Compound  Space group  Theory  Result
Na6(C2)(CN2)2  No. 12  r²SCAN  ΔE vs. competing phases 44 meV/atom
RbTlBr3  No. 2  r2SCAN+rVV10  ΔE vs. competing phases 89 meV/atom
TiSnS3  No. 62  r2SCAN+rVV10  ΔE vs. competing phases 32 meV/atom
SrPb2(PF6)F5  No. 1  r2SCAN+rVV10  ΔE vs. competing phases 48 meV/atom
MnFe2O4  Imma  HSE06  ΔE vs. competing phases 34 meV/atom
Lu2ThS4  P2/m  r²SCAN  ΔE vs. competing phases 30 meV/atom; D(EF) 0.36 per eV per atom
CsRu(PO4)2  No. 12  r²SCAN  ΔE vs. competing phases -12 meV/atom
CsPSO6  No. 11  r2SCAN+rVV10  ΔE vs. competing phases 61 meV/atom
Ca8Mg8Ti3Si5O32  No. 6  r2SCANh  ΔE vs. competing phases 36 meV/atom
CuMnF4  No. 12  r2SCAN+U  ΔE vs. competing phases 37 meV/atom
CuReN2  No. 194  r²SCAN  ΔE vs. competing phases -128 meV/atom
CaBiBr2  No. 166  r2SCAN+rVV10  ΔE vs. competing phases 32 meV/atom